According to the study of adsorption in HSE06 (starting from r2SCAN's structures), the (10-14) surface of La2MgVO6 (R-3) has an adsorption energy of CO by HSE06 of -0.27 eV.
According to the study of adsorption in HSE06 (starting from r2SCAN's structures), the ZrMoN(0 0 1) surface (No. 129) has an adsorption energy of CO by HSE06 of -0.60 eV.
According to the study of adsorption in HSE06 (starting from r2SCAN+rVV10's structures), the Nb3Te4(10-10) surface (No. 176) (slab: large) has an adsorption energy of CO by HSE06 of -2.36 eV.
According to the study of adsorption in HSE06 (starting from r2SCAN's structures), the TiPt2Cu(0 0 1) surface (No. 59) has an adsorption energy of CO by HSE06 of -0.949 eV.
At the the study of adsorption in HSE06 (starting from r2SCAN+rVV10's structures) level, the Sr2Bi2Se5(1 0 0) surface (No. 62) (slab: large) shows an adsorption energy of CO by HSE06 of -0.25 eV.
According to the study of adsorption in HSE06 (starting from r2SCAN's structures), the La2SbN(0 0 1) surface (No. 11) (slab: large) has an adsorption energy of CO by HSE06 of -0.17 eV.
At the the study of adsorption in HSE06 (starting from r2SCAN+rVV10's structures) level, the Bi3GaS6(1 3 0) surface (No. 36) shows an adsorption energy of CO by HSE06 of -0.13 eV.